Relaxed structures from a DFT study of interstitial O near the interface of Al2O3 on 4H-SiC(0001)

They can include metastable forms and reference structures, such as a clean host or a free molecule. Learned potentials proposed many of the starting structures, and made any amorphous part.

A periodic cell (Al50C75H4O82Si75, charge +1, net moment 1 μB), relaxed in r2SCAN:
286
Lattice="11.0974 0 0 -0.4268 11.0892 0 0.2194 0.2714 24.2736" pbc="T T T"
C 8.16 0.758 0.12
C 4.257 4.36 0.112
C 10.309 3.042 0.215
C 7.297 3.706 0.202
C 6.47 6.611 0.187
C 3.412 7.464 0.237
C 0.418 8.169 0.203
C 8.665 8.876 0.247
C 5.57 9.587 0.159
C 0.039 0.05 0.289
C 5.158 1.461 0.301
C 2.565 10.434 0.263
C 2.192 2.286 0.356
C 1.276 5.194 0.365
C 9.445 5.942 0.421
Si 4.711 6.1 0.656
Si 6.884 8.36 0.739
Si 6.471 0.221 0.794
Si 8.59 2.484 0.782
Si 5.59 3.215 0.808
Si 1.684 6.977 0.849
Si 0.439 1.8 0.874
Si 7.715 5.411 0.88
Si 3.898 9.171 0.853
Si 0.854 9.856 0.878
Si 8.982 10.646 0.85
Si 3.473 1.028 0.967
Si 2.619 4.002 0.969
Si 10.688 4.702 1.042
Si 9.897 7.662 0.983
C 4.694 6.102 2.558
C 6.456 0.256 2.727
C 8.586 2.491 2.722
C 5.585 3.213 2.725
C 6.882 8.396 2.69
C 3.46 1.011 2.817
C 0.474 1.767 2.773
C 2.595 3.971 2.821
C 7.715 5.441 2.78
C 1.734 6.937 2.769
C 9.859 7.678 2.844
C 3.886 9.153 2.756
C 0.907 9.889 2.778
C 9.006 10.631 2.755
C 10.702 4.712 2.877
Si 5.15 7.818 3.037
Si 6.004 4.932 3.336
Si 1.742 0.527 3.416
Si 9.855 1.274 3.392
Si 6.882 1.991 3.357
Si 3.896 2.748 3.42
Si 0.889 3.475 3.45
Si 8.982 4.207 3.427
Si 3.014 5.702 3.364
Si 8.137 7.174 3.407
Si 2.182 8.658 3.412
Si 10.288 9.413 3.419
Si 7.301 10.13 3.381
Si 4.337 10.874 3.414
Si 0.042 6.451 3.457
O 5.029 7.341 4.677
C 1.749 0.549 5.31
C 9.872 1.308 5.296
C 6.883 2.015 5.271
C 3.886 2.777 5.309
C 0.892 3.496 5.329
C 8.995 4.246 5.316
C 6.019 4.935 5.259
C 3.003 5.698 5.281
C 0.053 6.468 5.337
C 8.134 7.214 5.312
C 2.202 8.683 5.319
C 10.297 9.432 5.312
C 7.344 10.197 5.291
C 4.31 10.956 5.311
C 5.257 8.296 5.662
Si 6.462 0.312 5.93
Si 3.446 1.073 5.939
Si 0.472 1.78 5.945
Si 8.577 2.522 5.932
Si 5.609 3.227 5.92
Si 2.586 3.983 5.938
Si 10.71 4.737 5.949
Si 7.716 5.479 5.929
Si 4.694 6.024 5.898
Si 9.869 7.707 5.943
Si 0.901 9.918 5.948
Si 9.038 10.687 5.936
Si 1.761 6.959 5.952
Si 7.02 8.53 6.052
Si 3.806 9.324 6.058
C 6.449 0.314 7.815
C 3.458 1.066 7.825
C 0.482 1.792 7.829
C 8.573 2.532 7.82
C 5.61 3.279 7.806
C 2.613 4.018 7.821
C 10.717 4.748 7.83
C 7.733 5.499 7.807
C 4.757 6.262 7.768
C 1.765 6.963 7.831
C 9.87 7.721 7.82
C 0.91 9.921 7.835
C 9.018 10.679 7.823
C 6.919 8.48 7.901
C 3.866 9.237 7.913
Si 5.173 1.555 8.445
Si 4.326 4.504 8.44
Si 8.147 0.807 8.459
Si 2.189 2.296 8.466
Si 10.284 3.016 8.45
Si 7.313 3.789 8.465
Si 1.329 5.239 8.469
Si 9.442 6 8.457
Si 6.477 6.732 8.466
Si 3.46 7.48 8.467
Si 0.479 8.192 8.47
Si 8.616 8.961 8.504
Si 5.605 9.698 8.514
Si 2.588 10.456 8.518
Si 10.727 11.154 8.461
C 5.175 1.57 10.314
C 10.272 3.004 10.329
C 4.33 4.514 10.331
C 9.456 6.018 10.326
C 6.465 6.722 10.348
C 10.731 11.139 10.342
C 8.122 0.8 10.352
C 2.2 2.304 10.37
C 7.321 3.813 10.375
C 1.329 5.225 10.369
C 3.463 7.461 10.362
C 0.489 8.181 10.362
C 8.593 8.96 10.365
C 5.591 9.68 10.404
C 2.6 10.453 10.405
Si 0.478 1.786 10.926
Si 8.555 2.523 10.915
Si 5.622 3.288 10.936
Si 9.003 10.681 10.943
Si 6.409 0.322 11.008
Si 3.486 1.092 10.989
Si 2.625 4.027 10.959
Si 10.69 4.744 10.956
Si 7.786 5.555 11.046
Si 4.768 6.239 10.962
Si 1.756 6.936 10.982
Si 9.867 7.734 10.994
Si 6.881 8.441 11.024
Si 3.879 9.187 10.986
Si 0.901 9.901 10.987
H 0.515 1.743 12.399
O 10.585 4.686 12.538
H 4.737 6.202 12.451
O 6.184 0.385 12.637
O 8.428 2.471 12.571
O 5.604 3.22 12.604
O 2.781 4.042 12.635
O 1.836 6.887 12.641
O 9.756 7.897 12.645
O 6.909 8.291 12.618
O 3.764 9.274 12.634
O 0.876 9.689 12.626
O 9.073 10.76 12.572
O 3.632 1.18 12.661
O 8 5.713 12.675
Al 4.25 10.849 13.501
Al 4.012 2.924 13.581
Al 8.117 7.437 13.578
Al 9.353 4.126 13.67
Al 1.994 8.494 13.707
Al 10.174 9.443 13.724
Al 9.575 1.061 13.784
Al 6.903 2.372 13.764
Al 2.551 5.443 13.944
O 10.331 2.641 14.137
O 10.498 11.138 14.427
O 7.967 1.043 14.62
O 5.144 1.966 14.645
O 7.736 3.782 14.6
O 8.692 8.927 14.63
O 2.708 10.161 14.614
O 3.935 4.416 14.737
O 2.871 7.103 14.74
O 0.462 8.744 14.797
O 2.048 1.722 14.885
Al 1.11 11.099 14.893
O 1.262 4.578 14.965
Al 0.708 2.832 15.064
O 9.759 5.254 15.052
O 5.151 10.477 15.146
O 7.614 6.833 15.247
Al 7.933 5.148 15.736
Al 6.691 11.188 15.787
Al 0.13 5.513 15.985
Al 3.825 9.624 16.078
Al 8.14 8.391 16.23
Al 4.744 1.389 16.254
Al 4.446 4.414 16.424
Al 2.844 7.174 16.5
O 10.95 2.397 16.629
Al 0.373 8.621 16.622
O 0.591 10.697 16.625
O 0.982 6.895 16.656
O 6.236 4.4 16.763
O 4.535 8.01 16.819
O 6.402 1.387 16.9
O 2.316 8.896 16.866
O 7.364 10.018 16.905
O 3.471 11.134 17.035
O 4.059 2.792 17.135
O 9.698 8.457 17.156
O 8.884 5.066 17.318
O 3.258 5.546 17.273
Al 0.227 0.96 17.572
O 0.339 4.705 17.635
Al 6.85 2.955 17.686
Al 10.03 3.573 17.747
O 7.29 7.447 17.72
Al 1.917 10.462 17.864
O 8.526 2.623 18.088
Al 5.626 7.774 18.201
O 1.842 1.125 18.381
Al 1.872 5.177 18.405
Al 8.647 6.481 18.357
O 9.655 11.216 18.547
Al 3.286 2.13 18.574
O 0.573 9.07 18.611
Al 7.113 10.308 18.685
O 5.536 9.477 18.885
Al 9.892 9.078 18.974
O 10.632 2.602 19.221
O 2.383 3.568 19.203
Al 9.145 1.458 19.397
O 6.161 3.448 19.352
O 9.824 7.24 19.424
O 2.669 10.021 19.373
O 4.604 1.182 19.458
O 5.357 6.444 19.501
O 7.363 0.807 19.56
O 8.179 9.296 19.611
O 1.679 6.436 19.679
Al 4.297 10.467 19.657
O 8.136 5.502 19.76
Al 1.772 8.407 19.814
Al 6.476 5.103 19.925
Al 1.017 2.821 20.092
Al 5.929 2.023 20.433
O 3.39 8.127 20.564
Al 9.431 6.272 20.914
O 10.203 9.691 20.95
O 1.505 1.345 21.03
Al 4.413 6.873 21.031
O 9.611 1.157 21.202
O 0.673 4.159 21.175
Al 1.492 5.797 21.415
Al 8.515 9.173 21.398
O 4.508 10.324 21.425
Al 11.146 0.254 21.483
O 1.361 9.048 21.507
O 4.409 2.522 21.586
O 3.409 5.454 21.583
O 11.011 6.819 21.74
O 8.281 7.386 21.701
O 7.194 2.32 21.792
O 6.444 5.127 21.766
O 5.713 7.86 21.843
O 9.242 4.67 22.013
Al 3.02 9.316 22.001
O 7.268 10.343 21.965
Al 2.975 1.406 22.102
Al 8.252 0.928 22.373
Al 7.65 3.938 22.504
Al 6.881 6.764 22.532
Al -0.012 8.502 22.515
Al 5.748 9.582 22.458
Al 3.911 4.021 22.568
Al 10.837 4.171 22.718
O 2.739 10.929 23.021
O 0.381 0.324 23.14
O 3.488 8.024 23.093
O 9.364 9.129 23.114
O 2.577 2.775 23.155
O 1.221 5.226 23.212
H 5.35 1.716 23.48
H 9.725 6.266 23.608

A periodic cell (Al50C75H4O82Si75), relaxed in r2SCAN:
286
Lattice="11.0974 0 0 -0.4268 11.0892 0 0.2194 0.2714 24.2736" pbc="T T T"
C 8.17 0.775 0.115
C 4.267 4.384 0.126
C 5.588 9.608 0.103
C 10.314 3.058 0.22
C 7.303 3.718 0.208
C 6.485 6.621 0.169
C 3.42 7.473 0.17
C 0.434 8.174 0.204
C 8.697 8.892 0.199
C 2.557 10.462 0.166
C 0.044 0.074 0.278
C 5.165 1.484 0.298
C 2.199 2.309 0.36
C 1.285 5.207 0.372
C 9.453 5.952 0.423
Si 4.727 6.128 0.657
Si 6.92 8.38 0.68
Si 3.876 9.212 0.722
Si 6.477 0.234 0.783
Si 8.596 2.497 0.79
Si 5.597 3.235 0.827
Si 1.708 6.987 0.846
Si 8.992 10.66 0.844
Si 3.477 1.038 0.947
Si 0.446 1.818 0.882
Si 7.721 5.423 0.886
Si 0.863 9.876 0.857
Si 2.631 4.024 0.989
Si 9.908 7.672 0.98
Si 10.698 4.715 1.052
C 3.82 9.237 2.543
C 4.727 6.172 2.581
C 6.935 8.417 2.59
C 6.457 0.261 2.715
C 8.588 2.498 2.726
C 5.592 3.243 2.74
C 9.01 10.64 2.749
C 3.46 1.031 2.803
C 0.481 1.785 2.778
C 2.617 4.007 2.84
C 7.723 5.449 2.781
C 1.757 6.951 2.764
C 9.874 7.686 2.836
C 0.903 9.907 2.759
C 10.712 4.722 2.884
Si 5.157 7.948 2.896
Si 1.747 0.536 3.41
Si 9.858 1.278 3.393
Si 6.879 1.997 3.362
Si 3.903 2.759 3.425
Si 8.988 4.213 3.433
Si 6.005 4.981 3.366
Si 3.061 5.749 3.398
Si 8.144 7.185 3.39
Si 2.206 8.683 3.377
Si 10.295 9.421 3.412
Si 7.299 10.121 3.36
Si 4.324 10.856 3.375
Si 0.907 3.493 3.46
Si 0.062 6.462 3.458
O 4.851 8.24 4.424
C 1.754 0.535 5.305
C 9.861 1.277 5.298
C 6.873 1.997 5.277
C 3.896 2.747 5.315
C 0.91 3.492 5.338
C 8.999 4.226 5.323
C 6.007 4.977 5.286
C 3.066 5.729 5.31
C 0.065 6.456 5.338
C 8.152 7.197 5.301
C 2.213 8.678 5.308
C 10.302 9.419 5.306
C 7.299 10.114 5.282
C 4.312 10.854 5.3
C 5.192 7.911 5.743
Si 6.445 0.265 5.915
Si 3.464 1.017 5.932
Si 0.475 1.763 5.941
Si 8.571 2.499 5.932
Si 5.606 3.24 5.922
Si 2.623 3.991 5.941
Si 7.72 5.469 5.93
Si 1.779 6.955 5.948
Si 9.871 7.692 5.934
Si 0.915 9.899 5.939
Si 9.008 10.638 5.925
Si 10.718 4.726 5.95
Si 4.744 6.146 6.057
Si 6.938 8.427 6.052
Si 3.869 9.183 6.085
C 6.44 0.273 7.813
C 3.458 1.032 7.826
C 0.477 1.764 7.827
C 8.568 2.503 7.823
C 5.607 3.252 7.82
C 2.617 3.991 7.834
C 10.717 4.725 7.835
C 7.731 5.475 7.821
C 1.768 6.942 7.842
C 9.867 7.696 7.82
C 0.905 9.897 7.834
C 9.003 10.643 7.818
C 4.744 6.181 7.92
C 6.899 8.426 7.916
C 3.853 9.196 7.951
Si 5.173 1.522 8.443
Si 10.28 2.99 8.447
Si 10.717 11.123 8.449
Si 8.136 0.774 8.452
Si 2.187 2.267 8.459
Si 7.309 3.762 8.469
Si 4.322 4.462 8.497
Si 1.332 5.215 8.47
Si 9.439 5.976 8.459
Si 6.466 6.687 8.519
Si 3.459 7.439 8.519
Si 0.477 8.167 8.469
Si 8.597 8.924 8.499
Si 5.593 9.655 8.523
Si 2.586 10.422 8.522
C 5.171 1.538 10.319
C 10.266 2.979 10.33
C 9.455 5.993 10.333
C 10.72 11.111 10.335
C 8.114 0.771 10.352
C 2.191 2.274 10.372
C 7.316 3.785 10.387
C 4.321 4.464 10.384
C 1.329 5.199 10.377
C 6.468 6.686 10.402
C 3.453 7.43 10.412
C 0.485 8.156 10.369
C 8.585 8.932 10.368
C 5.585 9.646 10.425
C 2.592 10.428 10.417
Si 0.469 1.755 10.919
Si 8.55 2.494 10.913
Si 8.996 10.653 10.939
Si 6.403 0.29 11.014
Si 3.479 1.066 10.99
Si 5.618 3.251 10.954
Si 2.614 3.991 10.977
Si 10.693 4.72 10.955
Si 4.76 6.199 10.998
Si 1.746 6.909 11
Si 9.864 7.711 10.995
Si 6.879 8.412 11.045
Si 3.868 9.161 11.006
Si 0.894 9.879 10.985
Si 7.793 5.522 11.066
H 0.5 1.71 12.393
O 10.599 4.67 12.539
H 4.722 6.163 12.491
O 6.177 0.359 12.645
O 8.423 2.442 12.573
O 5.605 3.192 12.625
O 6.918 8.268 12.643
O 0.864 9.677 12.629
O 9.072 10.745 12.572
O 3.624 1.165 12.665
O 2.753 4.012 12.658
O 8.037 5.666 12.701
O 1.816 6.862 12.665
O 9.758 7.881 12.65
O 3.741 9.258 12.659
Al 4.241 10.845 13.511
Al 3.994 2.907 13.591
Al 8.137 7.427 13.592
Al 9.338 4.15 13.659
Al 2.001 8.495 13.706
Al 10.179 9.446 13.717
Al 9.567 1.069 13.767
Al 6.903 2.367 13.77
Al 2.545 5.446 13.941
O 10.316 2.652 14.133
O 10.495 11.147 14.421
O 7.964 1.04 14.623
O 7.733 3.776 14.613
O 8.708 8.92 14.637
O 2.705 10.177 14.629
O 5.126 1.949 14.657
O 3.93 4.415 14.74
O 2.878 7.11 14.746
O 0.467 8.75 14.803
O 2.041 1.738 14.88
Al 1.106 11.112 14.888
Al 0.696 2.847 15.05
O 1.257 4.59 14.97
O 9.754 5.266 15.053
O 5.151 10.466 15.154
O 7.61 6.834 15.255
Al 7.925 5.15 15.742
Al 6.683 11.192 15.789
Al 0.126 5.528 15.985
Al 3.825 9.63 16.088
Al 8.137 8.397 16.234
Al 4.737 1.396 16.271
Al 4.44 4.424 16.424
Al 2.848 7.184 16.503
O 10.944 2.42 16.621
Al 0.372 8.631 16.625
O 0.589 10.709 16.62
O 0.985 6.905 16.661
O 6.23 4.409 16.762
O 4.535 8.014 16.828
O 6.397 1.393 16.904
O 2.321 8.906 16.882
O 7.367 10.026 16.902
O 4.055 2.804 17.142
O 3.474 11.137 17.052
O 9.695 8.46 17.161
O 8.881 5.088 17.321
O 3.255 5.556 17.276
Al 0.22 0.979 17.553
O 0.332 4.725 17.636
Al 6.84 2.965 17.688
Al 10.021 3.595 17.739
O 7.281 7.46 17.725
Al 1.908 10.481 17.869
O 8.517 2.643 18.073
Al 5.618 7.787 18.219
O 1.832 1.152 18.361
Al 1.864 5.2 18.403
Al 8.647 6.506 18.361
O 9.642 11.246 18.522
Al 3.272 2.154 18.581
O 0.575 9.079 18.594
Al 7.112 10.326 18.681
O 5.528 9.505 18.871
Al 9.896 9.103 18.978
O 10.615 2.636 19.212
O 2.37 3.593 19.201
Al 9.136 1.482 19.385
O 6.159 3.468 19.352
O 9.828 7.256 19.43
O 2.635 10.082 19.405
O 7.359 0.827 19.549
O 4.595 1.209 19.459
O 5.352 6.462 19.517
O 8.175 9.303 19.597
Al 4.285 10.489 19.645
O 1.674 6.454 19.683
O 8.131 5.524 19.76
Al 1.77 8.41 19.796
Al 6.469 5.124 19.932
Al 0.994 2.858 20.084
Al 5.919 2.048 20.439
O 3.419 8.166 20.488
Al 9.428 6.281 20.917
O 10.216 9.748 20.883
O 1.489 1.387 21.007
Al 4.398 6.913 21.062
O 9.607 1.198 21.186
O 0.661 4.184 21.178
Al 1.493 5.809 21.424
Al 8.551 9.195 21.381
O 4.528 10.342 21.409
Al 11.138 0.291 21.471
O 1.361 8.999 21.493
O 4.401 2.562 21.576
O 3.403 5.473 21.58
O 11.004 6.811 21.748
O 8.294 7.411 21.702
O 7.187 2.337 21.791
O 6.445 5.143 21.768
O 5.732 7.889 21.828
O 7.308 10.368 21.94
O 9.236 4.682 22.013
Al 3.022 9.341 21.952
Al 2.953 1.46 22.073
Al 8.265 0.955 22.372
Al 5.786 9.613 22.42
Al 7.645 3.953 22.514
Al 6.89 6.783 22.524
Al 0.022 8.47 22.541
Al 3.913 4.053 22.583
Al 10.834 4.192 22.73
O 2.678 10.966 22.928
O 3.466 7.977 23.002
O 0.356 0.399 23.128
O 9.427 9.158 23.074
O 2.577 2.81 23.156
O 1.228 5.238 23.217
H 5.362 1.751 23.477
H 9.724 6.27 23.609

A periodic cell (Al50C75H4O82Si75), relaxed in r2SCAN:
286
Lattice="11.0974 0 0 -0.4268 11.0892 0 0.2194 0.2714 24.2736" pbc="T T T"
C 8.155 0.785 0.129
C 10.308 3.078 0.226
C 7.302 3.729 0.223
C 4.275 4.426 0.182
C 6.484 6.636 0.24
C 0.423 8.2 0.205
C 5.568 9.615 0.197
C 2.533 10.5 0.156
C 0.017 0.097 0.287
C 5.157 1.498 0.31
C 3.411 7.517 0.263
C 8.664 8.898 0.272
C 2.189 2.343 0.363
C 1.282 5.235 0.382
C 9.452 5.967 0.436
Si 6.464 0.243 0.808
Si 8.594 2.503 0.797
Si 5.598 3.244 0.844
Si 4.745 6.171 0.784
Si 6.884 8.374 0.815
Si 3.836 9.266 0.797
Si 3.459 1.069 0.946
Si 0.437 1.84 0.883
Si 7.73 5.425 0.916
Si 1.7 7.017 0.861
Si 0.838 9.905 0.854
Si 8.971 10.671 0.867
Si 2.627 4.054 1.003
Si 9.911 7.686 0.994
Si 10.7 4.731 1.06
O 4.459 8.461 2.524
C 3.536 9.529 2.631
C 6.449 0.238 2.733
C 8.596 2.49 2.734
C 4.824 6.043 2.74
C 7.035 8.352 2.746
C 3.414 1.119 2.803
C 0.467 1.809 2.781
C 5.616 3.18 2.755
C 7.765 5.418 2.807
C 1.795 6.981 2.774
C 0.803 9.965 2.759
C 8.977 10.65 2.767
C 2.614 4.039 2.851
C 10.732 4.729 2.891
C 9.937 7.677 2.85
Si 1.719 0.57 3.413
Si 9.857 1.279 3.4
Si 6.9 1.965 3.374
Si 3.898 2.801 3.433
Si 9.02 4.195 3.444
Si 6.072 4.863 3.407
Si 3.089 5.754 3.429
Si 8.257 7.138 3.427
Si 2.046 8.746 3.399
Si 10.251 9.437 3.422
Si 7.299 10.107 3.4
Si 4.288 11.014 3.406
Si 0.915 3.504 3.466
Si 0.106 6.459 3.466
Si 5.469 7.641 3.45
C 1.76 0.539 5.307
C 9.875 1.274 5.304
C 6.894 1.994 5.286
C 3.909 2.76 5.321
C 0.924 3.489 5.343
C 9.026 4.212 5.332
C 6.047 4.948 5.308
C 3.063 5.725 5.324
C 0.079 6.448 5.345
C 8.188 7.17 5.32
C 5.217 7.895 5.286
C 2.185 8.674 5.291
C 10.297 9.416 5.314
C 7.312 10.127 5.3
C 4.328 10.895 5.29
Si 6.464 0.275 5.925
Si 3.469 1.031 5.932
Si 0.484 1.764 5.946
Si 8.59 2.493 5.941
Si 5.625 3.231 5.937
Si 2.631 3.992 5.949
Si 7.752 5.448 5.946
Si 9.889 7.684 5.946
Si 6.912 8.408 5.949
Si 3.909 9.154 5.886
Si 0.91 9.904 5.938
Si 9.017 10.64 5.934
Si 10.736 4.719 5.958
Si 4.772 6.18 5.952
Si 1.78 6.948 5.951
C 6.456 0.274 7.81
C 3.475 1.026 7.815
C 0.491 1.759 7.83
C 8.585 2.497 7.831
C 5.625 3.244 7.824
C 2.631 3.985 7.834
C 10.733 4.718 7.84
C 7.753 5.463 7.826
C 4.769 6.197 7.834
C 1.777 6.936 7.836
C 9.883 7.688 7.822
C 6.892 8.411 7.829
C 3.907 9.151 7.799
C 0.92 9.889 7.823
C 9.018 10.64 7.819
Si 5.188 1.517 8.44
Si 10.735 11.117 8.449
Si 8.151 0.769 8.454
Si 2.203 2.258 8.459
Si 10.296 2.985 8.454
Si 7.326 3.755 8.474
Si 4.342 4.472 8.459
Si 1.346 5.209 8.471
Si 9.457 5.968 8.463
Si 6.479 6.684 8.478
Si 3.483 7.432 8.461
Si 0.491 8.161 8.465
Si 8.596 8.914 8.459
Si 5.609 9.64 8.466
Si 2.626 10.392 8.452
C 8.127 0.765 10.349
C 5.187 1.534 10.311
C 10.282 2.972 10.337
C 9.47 5.987 10.334
C 8.586 8.922 10.336
C 10.738 11.102 10.333
C 2.209 2.264 10.369
C 7.332 3.78 10.389
C 4.339 4.471 10.353
C 1.342 5.192 10.374
C 6.48 6.683 10.364
C 3.47 7.428 10.362
C 0.496 8.149 10.36
C 5.595 9.635 10.374
C 2.623 10.405 10.361
Si 0.487 1.747 10.92
Si 8.562 2.486 10.915
Si 5.631 3.249 10.941
Si 9.007 10.642 10.926
Si 6.413 0.276 10.994
Si 3.499 1.048 10.97
Si 2.634 3.988 10.962
Si 10.705 4.715 10.959
Si 4.774 6.203 10.964
Si 1.765 6.906 10.979
Si 9.871 7.709 10.982
Si 6.885 8.406 11.013
Si 3.888 9.149 10.972
Si 0.919 9.869 10.963
Si 7.801 5.523 11.054
H 0.518 1.701 12.395
O 10.604 4.669 12.543
H 4.735 6.178 12.456
O 6.184 0.324 12.623
O 3.636 1.139 12.648
O 8.433 2.427 12.576
O 5.611 3.184 12.613
O 2.775 4.007 12.643
O 1.844 6.861 12.644
O 9.757 7.892 12.635
O 6.919 8.271 12.612
O 3.757 9.242 12.626
O 0.897 9.68 12.609
O 9.077 10.732 12.56
O 8.029 5.681 12.689
Al 4.253 10.817 13.49
Al 4.006 2.899 13.579
Al 8.126 7.43 13.579
Al 9.354 4.141 13.669
Al 2.011 8.49 13.691
Al 10.171 9.444 13.708
Al 9.564 1.062 13.759
Al 6.908 2.37 13.773
Al 2.553 5.436 13.936
O 10.322 2.642 14.14
O 10.493 11.14 14.412
O 7.961 1.035 14.621
O 7.739 3.779 14.604
O 8.701 8.917 14.631
O 2.716 10.152 14.611
O 5.136 1.951 14.651
O 3.933 4.405 14.738
O 2.877 7.1 14.742
O 0.47 8.761 14.788
O 2.044 1.714 14.877
Al 1.106 11.084 14.876
O 1.263 4.577 14.966
Al 0.704 2.829 15.056
O 9.758 5.259 15.059
O 5.157 10.455 15.143
O 7.61 6.833 15.25
Al 7.926 5.149 15.74
Al 6.678 11.19 15.792
Al 0.135 5.519 15.983
Al 3.826 9.627 16.081
Al 8.138 8.397 16.235
Al 4.729 1.401 16.264
Al 4.435 4.419 16.426
Al 2.842 7.183 16.5
O 10.954 2.413 16.632
O 0.979 6.908 16.648
Al 0.37 8.636 16.618
O 0.588 10.697 16.617
O 6.226 4.402 16.759
O 4.532 8.015 16.835
O 6.387 1.392 16.903
O 2.315 8.903 16.874
O 7.36 10.025 16.912
O 3.467 11.138 17.032
O 4.047 2.801 17.15
O 9.696 8.474 17.16
O 8.872 5.08 17.323
O 3.249 5.555 17.276
Al 0.225 0.963 17.555
O 0.332 4.726 17.638
Al 6.834 2.962 17.695
Al 10.019 3.591 17.743
O 7.28 7.459 17.729
Al 1.916 10.474 17.865
O 8.514 2.634 18.066
Al 5.617 7.79 18.226
O 1.834 1.135 18.365
Al 1.863 5.202 18.414
Al 8.629 6.487 18.37
O 9.652 11.249 18.543
Al 3.265 2.147 18.593
O 0.572 9.08 18.616
Al 7.107 10.325 18.695
O 5.528 9.499 18.898
Al 9.891 9.082 18.986
O 10.598 2.656 19.232
O 2.36 3.59 19.208
Al 9.129 1.484 19.39
O 6.151 3.472 19.36
O 9.81 7.247 19.429
O 2.656 10.059 19.388
O 4.581 1.203 19.491
O 5.351 6.472 19.534
O 7.35 0.829 19.551
O 8.18 9.316 19.619
O 1.684 6.465 19.689
Al 4.291 10.477 19.697
O 8.121 5.512 19.772
Al 1.78 8.426 19.82
Al 6.459 5.126 19.958
Al 0.976 2.881 20.101
Al 5.907 2.06 20.457
O 3.414 8.177 20.553
Al 9.414 6.285 20.928
O 1.468 1.409 21.019
O 10.202 9.719 20.956
Al 4.412 6.924 21.081
O 9.585 1.185 21.184
O 0.657 4.212 21.188
Al 1.487 5.837 21.438
Al 8.513 9.191 21.417
Al 11.121 0.296 21.478
O 1.359 9.016 21.513
O 4.519 10.346 21.463
O 4.402 2.599 21.592
O 3.404 5.503 21.612
O 10.989 6.833 21.748
O 8.269 7.401 21.713
O 7.181 2.342 21.802
O 6.434 5.15 21.796
O 5.729 7.889 21.875
O 9.229 4.69 22.024
Al 3.006 9.357 22.017
O 7.27 10.366 21.977
Al 2.944 1.507 22.074
Al 8.251 0.951 22.386
Al 7.642 3.956 22.53
Al -0.021 8.509 22.532
Al 5.757 9.606 22.502
Al 3.928 4.094 22.619
Al 6.88 6.788 22.583
Al 10.83 4.219 22.741
O 2.623 11.016 22.921
O 0.277 0.41 23.138
O 3.502 8.041 23.091
O 9.359 9.135 23.128
O 2.572 2.859 23.161
O 1.216 5.274 23.228
H 5.36 1.75 23.489
H 9.72 6.287 23.622
